Calculated properties

- SiSn in Ama2, Al substituting for Si (3-fold site), 1 in 16: GGA-PBE density of states N(E) averaged over approximately EF ± 0.4 eV 0.390 states/eV per atom
- LiFeP in P4/nmm, no. 129, As dopant on a P site (AsP), substituted fraction x = 1/8: GGA-PBEsol (remark: doubtful) density of states N(E) averaged over approximately EF ± 0.4 eV 0.499 states/eV per atom
- alpha-Ti in P6₃/mmc, no. 194: r²SCAN density of states N(E) averaged over approximately EF ± 0.4 eV 1.159 states/eV per atom
- AuAgZn₂ in Fm3̄m, no. 225: BLYP density of states N(E) averaged over approximately EF ± 0.4 eV 0.248 states/eV per atom
- In₂Ga₄P₃Sb₃ in Pmm2, no. 25, Cd dopant on an In site (CdIn), substituted fraction x = 1/4: GGA-PBE density of states N(E) averaged over approximately EF ± 0.4 eV 0.104 states/eV per atom
- Ru₄RhCoAl₆ in P4mm, no. 99, Ga dopant on an Al site (GaAl) (next to 6 Al, 2 Co, 2 Rh and 4 Ru), doped with 8.33% gallium: GGA-PBEsol (remark: doubtful) density of states N(E) averaged over approximately EF ± 0.4 eV 0.552 states/eV per atom
- MgAl₃ in Cmmm, no. 65, neutral Al antisite on the Mg site (AlMg), 32-atom supercell: LDA (remark: doubtful: the k-mesh, or the interpolation on it, may be too coarse) density of states N(E) averaged over approximately EF ± 0.4 eV 0.351 states/eV per atom
- Si4Ge3Sn in P3m1, neutral Si vacancy (next to 3 Ge and 1 Si), 32-atom cell: GGA-PBEsol density of states N(E) averaged over approximately EF ± 0.4 eV 0.169 states/eV per atom
- Hf4C3N in R-3m, neutral C vacancy (site 1 of 2), 32-atom cell: GGA-PBEsol density of states N(E) averaged over approximately EF ± 0.4 eV 0.204 states/eV per atom
- LiAgSnAs2 in P-4m2: r²SCAN density of states N(E) averaged over approximately EF ± 0.4 eV 0.125 states/eV per atom
- Li2Pt3B in P4332: GGA-PBEsol density of states N(E) averaged over approximately EF ± 0.4 eV 0.384 states/eV per atom
- ZrCl₃ in P6₃/mcm, no. 193, Hf dopant on a Zr site (HfZr), doped with 16.7% hafnium: LAK density of states N(E) averaged over approximately EF ± 0.4 eV 0.193 states/eV per atom